pair of parallel-oriented WSi2N4 septuple layers stacked AbBcBbA BcCaCcB from bottom to top, out-of-plane pressure of 1 GPa, stacking labeled bottom to top, anions in uppercase; rev-vdW-DF2 with spin-orbit coupling (remark: not checked against measurements); interlayer electrostatic potential difference (top minus bottom, averaged over each layer's atoms): 168.9 mV
amorphous indium-zinc oxide (2:1 In:Zn), O atom (neighbours In at 2.10 Å (which has 5 O), In at 2.15 Å (3 O), In at 2.20 Å (6 O); 3.15 Å from the defect) at an O vacancy (charge 0; the missing O was bonded to 3 In; nearest metals In at 1.6 Å, In at 2.0 Å, In at 2.4 Å, Zn at 3.1 Å and In at 3.5 Å); LAK on r2SCAN geometries (remark: such values missed their lab check; a learned potential made the glass); oxygen-17 quadrupolar coupling C_Q: 5.02 MHz; ηQ: 0.59
β-Si3N4(0001) surface with 6.0 NH2 and 6.0 NH groups per nm², O atom (in a molecule with no bond to the surface; bonded to C and Hf; O-C 1.42 Å, O-Hf 1.91 Å) of intact adsorbed Hf(OtBu)4, surface concentration Γ = 0.67 nm⁻²; HSE06 ΔSCF on r2SCAN+rVV10 geometries (remark: not checked against measurements); core-level O 1s binding-energy shift (relative to O bonded to C and Hf in gaseous Hf(OtBu)4): -0.11 eV
MoCl5 + 5/3 Al(CH3)3 → Mo + 5/3 AlCl3 + 5/2 C2H6 (solid Mo, all other species gaseous); rev-vdW-DF2 (remark: this method missed its lab check, putting depositions too far uphill); reaction energy without zero-point or thermal corrections: -5.90 eV; free energy of reaction, ΔGr, at 200 °C and a partial pressure of 1 bar for each gas: -6.10 eV; free energy of reaction, ΔGr, at 300 °C and a partial pressure of 1 bar for each gas: -6.18 eV; free energy of reaction, ΔGr, at 400 °C and a partial pressure of 1 bar for each gas: -6.24 eV
rutile SnO2, substitutional magnesium on the tin site, 1 × 10²⁰ cm⁻³ defects in the -1 charge state, 1 unpaired electron each, excluding scattering by free carriers; HSE06 (partly with r2SCAN force constants) + T-matrix and Boltzmann transport (remark: the same calculation in r2SCAN missed its lab check on dopants that give free carriers; the defect's scattering is probably a little low; leaves out scattering by the defect's spin or reorientation; the change in the bonds probably reaches beyond the atoms calculated); mean phonon-defect scattering rate at 1.5 THz (force-constant perturbation only): 2.8 ns⁻¹; mean phonon-defect scattering rate at 2 THz (force-constant perturbation only): 12 ns⁻¹; mean phonon-defect scattering rate at 3 THz (force-constant perturbation only): 110 ns⁻¹; mean phonon-defect scattering rate at 4 THz (force-constant perturbation only): 92 ns⁻¹; mean phonon-defect scattering rate at 6 THz (force-constant perturbation only): 110 ns⁻¹; mean phonon-defect scattering rate at 8 THz (force-constant perturbation only): 110 ns⁻¹
ordered Hf0.5Zr0.5O2 (Pc), nitrogen-nitrogen pair (N_O–N_O), ordered alloy, ground-state structure in each charge state; DD-r2SCAN (remark: not checked against measurements); trace of the relaxation volume tensor for q = +1, EF at the VBM: 5.6 Å^3; relaxation volume for q = +1, EF at the CBM: 7.8 Å^3
amorphous Ga-Zn oxide (Ga:Zn = 1:5), O atom (neighbours Ga at 1.81 Å (which has 3 O), Zn at 1.93 Å (4 O), Zn at 1.98 Å (4 O); 2.87 Å from the defect) at an O vacancy holding one H (charge +1; as H on metal; the missing O was bonded to 1 Ga and 3 Zn; nearest metals Zn at 1.9 Å, Ga at 2.0 Å, Zn at 2.0 Å, Zn at 2.4 Å and Zn at 3.1 Å); LAK ΔSCF on r2SCAN geometries (remark: not checked against measurements; a learned potential made the glass; without the cell's charged background, about 0.2 eV higher per unit of positive charge); O 1s binding energy relative to the average for oxygen in the defect-free film: -0.50 eV
Ga-site vacancy close to the interface of SiO2 on the polar Al0.25Ga0.75N faces, IF 1, metal-face (0001) Al0.25Ga0.75N against SiO2, depth 5.8 Å in Al0.25Ga0.75N, NN: 4 N; HISS (remark: one site in one model; not converged with the cell's size; an unsure charge correction; a broken-symmetry spin state; the same calculation in HSE06 missed its lab check); effective correlation energy U_eff at charge state -1: 0.62 eV
m-HfO2(-111) fluorinated to 18.3 F atoms/nm², one impact of a neutral 25 eV Ar atom, impact at θi = 55°, aimed 1.85 Å off F lying 1.2 Å above the top and 0.91 Å off F lying 0.9 Å above the top, slab held at 0 K, depths counted downward from the highest host atom, negative above it; r2SCAN molecular dynamics (remark: the total energy wasn't well conserved; one trajectory, not a mean); projectile kinetic energy at 36.8 fs: 22.97 eV; projectile kinetic energy at 42.9 fs: 21.88 eV; projectile kinetic energy at 57.5 fs: 14.06 eV; projectile kinetic energy at 66.9 fs: 7.55 eV; projectile kinetic energy at 80.7 fs: 3.24 eV; projectile kinetic energy at 130.1 fs: 3.11 eV
As-doped ZnTe (F-43m, 6.25% of Te sites substituted, 1.1×10²¹ cm⁻³), regular array of uncharged dopant atoms, r2SCAN+rVV10-optimized cell of the undoped host, spin-orbit effects omitted; HSE06 on r2SCAN geometries (remark: this method missed its lab check); increase in the optical gap ΔEg,opt: 0.322 eV; m*h,opt: 0.529 mₑ; ωp (unscreened): 1.70 eV
amorphous In2O3, O atom (bonded to 3 In; 2.85 Å from the defect) at interstitial H (charge -1; as a hydroxyl; nearest metals In at 2.7 Å, In at 2.8 Å, In at 2.9 Å, In at 3.2 Å and In at 3.7 Å); HSE06 on r2SCAN geometries (remark: such values missed their lab check; a learned potential made the glass; metals trap two of the electrons, and in HSE06 such forms are almost never as stable as charge +1); oxygen-17 quadrupolar coupling C_Q: 4.94 MHz
reaction Ni(dmap)2* → Ni(CH3N(CH3)CHCH(CH3)O)(dmap)* + H* on Ni/Si-terminated NiSi(111) precovered with 2.6 N(CH3)2 per nm², 1.54 nm² cell, dmap: 1-dimethylamino-2-propoxide; r2SCAN+rVV10//rev-vdW-DF2 (remark: the same calculation in rev-vdW-DF2 missed its lab check on clean surfaces' barriers; the layer rearranges into a higher form than its reference, and a lower one may exist; the clean surface was searched harder than the layer); change in transition-state energy from the clean surface, with both energies relative to the gas: 2.17 eV
alpha-quartz SiO2, sodium-nitrogen pair (Na_i–N_O), charge +1, spin 1/2, about C1 symmetry, nucleus: Na with 5 O at 2.16 to 2.53 Å and 1 N at 2.43 Å, part of the defect, 2.43 Å from the atom with the most spin; DD-PBE0 on HSE06 geometries; CQ(²³Na): -4.92 MHz; Voronoi spin population of the atom: -0.001 electrons
gas-phase abstraction Sb(N(CH3)2)3 + CH3 → Sb(CH3NCH2)(N(CH3)2)2 + CH4; transition-state theory with Eckart tunneling on PW6B95-D3(BJ)//ωB97X-D3(BJ); log10 of the bimolecular rate constant in cm³/(molecule·s) at 100 °C (high-pressure limit): -15.5; log10 of the bimolecular rate constant in cm³/(molecule·s) at 200 °C (high-pressure limit): -15.1; log10 of the bimolecular rate constant in cm³/(molecule·s) at 300 °C (high-pressure limit): -14.7; log10 of the bimolecular rate constant in cm³/(molecule·s) at 400 °C (high-pressure limit): -14.4
HI* dissociation into H* and I* on PF3-covered Ir(111) (PF3 coverage 2.9 nm⁻²), simulation cell of 1.03 nm² in the surface plane; optB88-vdW//rev-vdW-DF2 (remark: not checked against measurements); reaction energy with each species adsorbed separately: -1.56 eV
gaseous ZnEt2(PMe3), name: diethyl(trimethylphosphine)zinc; binary-encounter-Bethe (BEB) theory on G0W0 levels//ωB97X-D3(BJ) (remark: not checked against measurements); Maxwellian EII rate coefficient at kT_e = 2 eV: 1.1e-15 m³/s; Maxwellian EII rate coefficient at kT_e = 3 eV: 7.1e-15 m³/s; Maxwellian EII rate coefficient at kT_e = 5 eV: 4.2e-14 m³/s; Maxwellian EII rate coefficient at kT_e = 10 eV: 2e-13 m³/s
α-GaN, nitrogen-boron pair (N_i–B_Ga), charge 0, Cs symmetry, local vibrational mode: the 9th highest of 10, in a phonon gap; r²SCAN (remark: its lab check passed, but had no case like this); harmonic wavenumber: 416 cm^-1; harmonic wavenumber after ¹⁴N → ¹⁵N isotopic substitution at the defect N atom: 415 cm^-1; mode wavenumber in the harmonic approximation (defect B as B-10 rather than B-11): 419 cm^-1; ν̃_harm (¹⁴N → ¹⁵N at an N 1.66 Å from the defect B): 411 cm^-1
near-interface S vacancy complexed with 2 F atoms at a-HfO2/monolayer MoS2, at a depth of 1.5 Å in single-layer MoS2 from interface 1; HSE06+D3(BJ) (remark: one site in one model; one charge is only metastable; includes a wider rearrangement of the stack; this method missed its lab check); thermodynamic charge transition level ε(+1/0) relative to the valence band maximum of monolayer MoS2: -0.80 eV
amorphous Ga-Zn oxide (Ga:Zn = 1:2), O atom (bonded to 3 Ga; 2.83 Å from the defect) at an O vacancy with one H 4.0 Å away (charge -1; as H on metal; the missing O was bonded to 1 Ga and 2 Zn; the metals nearest to the vacant site are Zn at 1.4 Å, Zn at 1.7 Å, Ga at 2.1 Å, Ga at 3.1 Å and Zn at 3.2 Å); r²SCAN (remark: such values missed their lab check; a learned potential made the glass; metals trap two of the electrons, and in HSE06 such forms are almost never as stable as charge +1); oxygen-17 quadrupolar coupling C_Q: 5.66 MHz; ηQ: 0.48
isolated Ni adatom at the B-type step (triangular microfacet) on Au(111); RPBE (remark: the adatom is metastable, as it's lower once it enters or rearranges the surface); ΔE(terrace → step foot): -0.557 eV
diamond (C), scandium substitutional, charge 0, spin 1/2, about Cs symmetry, nucleus: Sc with 12 C at 1.86 to 2.64 Å, part of the defect, 1.86 Å from the atom with the most spin; r2SCAN on HSE06 geometries (remark: not checked against measurements); scandium-45 quadrupole coupling constant (QCC): 13.5 MHz
amorphous Si40C44H60 (SiC:H, [H] = 42 at.%), reaction Si-H + H2S → Si-SH + H2 of one molecule with one Si-H bond, at one 1.5 Å bond picked for a low transition state, with the attacked Si bonded to 1 H and 3 C, and the leaving H to 1 Si, at the transition state; r2SCAN+rVV10 (remark: the glass is a bond-switching model); Bader charge on the attacked Si atom: 2.64 e; Bader charge on the leaving H atom: -0.23 e; AIM charge on the sulfur atom from the reactant molecule: -0.50 e; atoms-in-molecules (AIM) net charge of the transferred hydrogen: 0.09 e
isolated W adatom at the B-type step (triangular microfacet) on Os(0001); RPBE; ΔE(terrace → step foot): -0.656 eV
zinc-blende GaAs (F-43m), Be on Ga's site next to a vacancy of As, net spin 1 μB at charge -1 and 0 μB at charge -2; r²SCAN (remark: one charge is never the lowest (negative U); the pair isn't bound at some charges; such values missed their lab check); Franck–Condon relaxation energy in charge state -1 after a vertical transition from charge state -2: 0.34 eV; Franck–Condon relaxation energy in charge state -2 after a vertical transition from charge state -1: 0.46 eV
reaction MoF6* + Si* -> MoF5* + SiF* on silicon-terminated Mo3Si(110) precovered with 8.9 Si/nm², simulation cell of 1.35 nm² in the surface plane; RPBE//rev-vdW-DF2 (remark: the barrier may be far too high, as the path may not begin at the reactant's lowest pose; the barrier may be too low, as DFT didn't follow the whole path; DFT didn't follow the whole path); transition-state energy relative to the separately adsorbed reactants: 1.35 eV
the transition state for diffusion of S into the Rh(110) surface, 1.6 S atoms/nm², between its most stable site on the surface and that up to 2.15 Å deep; rev-vdW-DF2 (remark: the saddle leads to a state with a displaced host atom); Bader effective charge of S: -0.15 e
hexagonal Al3Ir (P6_3/mmc), free-standing (0001) nanofilm (thickness 0.77 nm), 6-layer slab, Al-terminated on both sides, surface layer 1.32 Å above the next Al/Ir layer before relaxation; r²SCAN (remark: this method missed its lab check on elements' work functions; magnetic here, unlike the bulk, perhaps spuriously); work function Φ: 3.76 eV
Si(100)-(2×1), with one H on each dimer atom, etch step (*Si)2SiI2 + I(g) → (*Si)SiI3 + *Si• (I• breaking the Si-Si back bond; once the site has reacted with 1 HI), 1.18 nm² cell; HSE06-D3(BJ)//r2SCAN+rVV10 with a CCSD(T) cluster correction (remark: not checked against measurements; its electronic state is in doubt; without the halogen atom's spin-orbit coupling); energy of reaction, separated reactants to product: -0.60 eV
O vacancy near the interface of HfO2/SiO2 on Si(110), 0.4 Å into the amorphous SiO2 from interface 3, the second interface of SiO2 with HfO2, total charge 0, reaction: Si-Si + H2 → Si-H + H-Si; RPBE (remark: one path at one site in one model; not checked against measurements); relative energy of the transition state (zero: separated neutral site and H2 gas molecule): 2.80 eV; EFS relative to neutral site + H2(g): 0.49 eV
cubic W (Im-3m), Sn solute atom at the (110) surface, Sn adatom at the step of unreconstructed vicinal (5 4 -1), 11.6 Å wide terraces, one Sn every 8.2 Å along the [1-11] step direction; GGA-PBEsol (remark: converged only to about 0.04 eV); work function change relative to the clean surface: 0.03 eV
2H-MoS2, niobium-chlorine pair (Nb_Mo–Cl_S), 2H, expt. lattice, 0 charge state; r²SCAN; S Bader charge (mean of 2 atoms, 4.1 Å from defect centre): -0.62 e; Mo Bader charge (mean of 2 atoms, 4.1 Å from defect centre): 1.23 e
monoclinic ZrO2 (P21/c), Cl on O's site next to Ga on Zr's site, charge -1, spin 1/2, on the O site with 3 Zr at a mean 2.09 Å, about C1 symmetry, nucleus: Zr with 7 O at 2.05 to 2.30 Å, 5.64 Å from the atom with the most spin; r2SCAN on HSE06 geometries (remark: this charge is never the stable one); Voronoi spin population of the atom: 0.009 electrons